First-principles data

Calculations on the (11-20) surface of Nb2CuC [P63/mmc] (4.7 Å film) with DFT-HSE06 yield a density of states within about 0.2 eV of the Fermi level of 0.538 states/eV per atom.

With DFT-HSE06, we obtain for the Pt2Pd3Cu (101) surface [P4/mmm, No. 123] (film thickness 10.7 Å) a density of states within about 0.2 eV of the Fermi level of 0.721 states/eV per atom.

Calculations on the CuInSn (100) surface [P4/nmm, No. 129] (film thickness 11.2 Å) with DFT-r2SCAN (remark: doubtful) yield a density of states within about 0.2 eV of the Fermi level of 0.423 states/eV per atom.

Calculations on the TaNb2Mo3 (010) surface [Amm2, No. 38] (film thickness 8.0 Å) with DFT-r2SCAN yield a density of states within about 0.2 eV of the Fermi level of 0.948 states/eV per atom.

With DFT-r2SCAN, we obtain for the LuFeNO (110) surface [P4/mmm, No. 123] (film thickness 9.2 Å) a density of states within about 0.2 eV of the Fermi level of 0.374 states/eV per atom, a spin polarisation near the Fermi level of -99.99 % and a largest spin moment on one atom of 3.576 μB.

With DFT (LDA), we obtain for the CaTaGe (101) surface [P4/nmm, No. 129] (film thickness 7.2 Å) a density of states within about 0.2 eV of the Fermi level of 0.828 states/eV per atom.

Calculations on HfPd2Si2 [I4/mmm, No. 139] with DFT-HSE06 yield a density of states within about 0.2 eV of the Fermi level of 0.346 states/eV per atom.

With DFT (LDA), we obtain for the (100) surface of SrAu2Zn2 [P4/nmm] (9.0 Å film) (remark: doubtful: the k-mesh, or the interpolation on it, may be too coarse) a density of states within about 0.2 eV of the Fermi level of 0.424 states/eV per atom.

Calculations on Pt8Ga [I4/mmm, No. 139] with DFT-r2SCAN yield a density of states within about 0.2 eV of the Fermi level of 0.920 states/eV per atom.

Calculations on the NdSbTe (001) surface [P4/nmm, No. 129] (film thickness 9.2 Å) with r2SCAN+SOC (remark: doubtful: the cells may be in different spin or electronic states, so their differences needn't come from the stated change) yield a density of states within about 0.2 eV of the Fermi level of 0.170 states/eV per atom, a largest spin moment on one atom of 2.804 μB and a largest orbital moment on one atom, in size of 0.595 μB.

With DFT (LDA), we obtain for the Zr2Ti3Ni2 (110) surface [C2/m, No. 12] (film thickness 14.3 Å) a density of states within about 0.2 eV of the Fermi level of 1.312 states/eV per atom.

With r2SCAN+rVV10, we obtain for the Y3AsS2 (10-10) surface [P-3m1, No. 164] (film thickness 10.2 Å) a density of states within about 0.2 eV of the Fermi level of 0.448 states/eV per atom.

Calculations on ScPtIn2 [I4/mmm] with DFT (LDA) (remark: doubtful) yield a density of states within about 0.2 eV of the Fermi level of 0.534 states/eV per atom.

Calculations on the (101) surface of Ti2Co [I4/mmm] (11.3 Å film) with DFT-PBEsol yield a density of states within about 0.2 eV of the Fermi level of 1.050 states/eV per atom, a largest spin moment on one atom of 0.000 μB and a spin polarisation near the Fermi level of 0.25 %.

Calculations on a (001) film of Y2PtSi (about 7 Å thick (on the ordered crystal's own axes), with Lu for the outermost Y) with TM yield a density of states within about 0.2 eV of the Fermi level of 0.410 states/eV per atom.

Calculations on the UCuBi2 (100) surface [P4/nmm, No. 129] (film thickness 9.0 Å) with DFT (LDA) (remark: not the ground state) yield a density of states within about 0.2 eV of the Fermi level of 2.866 states/eV per atom, a spin polarisation near the Fermi level of 75.34 % and a largest spin moment on one atom of 2.146 μB.